Calculated properties

| Compound | Symmetry | Method | Shear modulus [GPa] | Young's modulus [GPa] | Poisson's ratio σ | ρ_calc [g/cm3] | Bulk modulus B [GPa] | Universal anisotropy factor A_U |
|---|---|---|---|---|---|---|---|---|
| Ni2PdPt2 | C2/m, monoclinic | DFT-r2SCAN | 75.0 | 201 | 0.34 | 15 | 212 | 0.75 |
| Ba2AgSn | Fm-3m | DFT-r2SCAN | 9.7 | 26.1 | 0.35 | 5.71 | 28.3 | 4.6 |
| ScNiIr | Imma, orthorhombic | DFT-r2SCAN | 79.9 | 211 | 0.32 | 11 | 197 | 0.33 |
| HfTaN | C2/m, monoclinic | DFT-r2SCAN | 140 | 353 | 0.26 | 14.5 | 244 | 0.49 |
| C16H10BrNO2 | P-1, triclinic | r2SCAN+rVV10 | 5.3 | 13.7 | 0.30 | 1.70 | 10.2 | 3.4 |
| MgNi2Ir | Cmmm, orthorhombic | DFT-r2SCAN | 87.7 | 229 | 0.31 | 11 | 196 | 1.9 |
| Ca3Al2Ge3 | Pnma | DFT-r2SCAN | 44.2 | 105 | 0.18 | 3.57 | 54.5 | 0.16 |
| VPt12Ga3 | P4/mmm, tetragonal | DFT-r2SCAN | 83.8 | 225 | 0.34 | 18.1 | 242 | 0.14 |
| La8O8Te3Se | P4/mmm, tetragonal | DFT-r2SCAN | 25.2 | 67.7 | 0.34 | 6.41 | 71.5 | 5.5 |
| HfTi3Bi | C2/m, monoclinic | DFT-r2SCAN | 50.1 | 128 | 0.28 | 8.73 | 97.6 | 1.2 |
| Ni4AuGa3 | P4/mmm, tetragonal | DFT-r2SCAN | 44.3 | 123 | 0.39 | 10.7 | 178 | 3.2 |
| Mo3Ir | Pm-3n, cubic | DFT-r2SCAN | 118 | 313 | 0.33 | 13 | 299 | 0.62 |
| Rh4Ir2Pd | R-3m | DFT-r2SCAN | 153 | 390 | 0.28 | 15.3 | 289 | 0.40 |
| Ca2MnWN4 | Pmn2_1, orthorhombic | DFT-r2SCAN | 20.1 | 56.6 | 0.41 | 5.10 | 99.4 | 19 |
| CH3Cl3Te | P2_1/c, monoclinic | r2SCAN+rVV10 | 4.5 | 12.0 | 0.33 | 2.81 | 11.9 | 0.93 |
| C5H4BrClCuN | P2_1/c, monoclinic | r2SCAN+rVV10 | 5.4 | 14.5 | 0.34 | 2.57 | 14.8 | 1.4 |